{"formula": "Ba₄Pd₃Pt", "sg": "#25", "xc": "r2SCAN", "bulk modulus B [GPa]": 36}
{"formula": "PdAu5In2", "sg": "Pbam", "xc": "r2SCAN", "bulk modulus B [GPa]": 135}
{"formula": "Sr2Ca(BO3)2", "sg": "C2/m", "xc": "r2SCAN", "bulk modulus B [GPa]": 99}
{"formula": "La₂AuTe", "sg": "#63", "xc": "r²SCAN+rVV10", "bulk modulus B [GPa]": 65}
{"formula": "indium bismuthide", "sg": "#216", "xc": "r²SCAN+rVV10", "bulk modulus B [GPa]": 38}
{"formula": "TiW₄B₆", "sg": "#65", "xc": "r2SCAN", "bulk modulus B [GPa]": 337}
{"formula": "SrCa3Au", "sg": "Cm", "xc": "r2SCAN", "bulk modulus B [GPa]": 21}
{"formula": "Ca₃Ag₂InAl₆", "sg": "#166", "xc": "r2SCAN", "bulk modulus B [GPa]": 66}
{"formula": "InAlSe₂", "sg": "#15", "xc": "r²SCAN+rVV10", "bulk modulus B [GPa]": 25}
{"formula": "Ti3As", "sg": "I-4", "xc": "r2SCAN", "bulk modulus B [GPa]": 140}
{"formula": "La₃IrIn₃Sn₂", "sg": "#189", "xc": "r2SCAN", "bulk modulus B [GPa]": 69}
{"formula": "MnBO3", "sg": "C2/c", "xc": "r²SCAN+U", "bulk modulus B [GPa]": 160}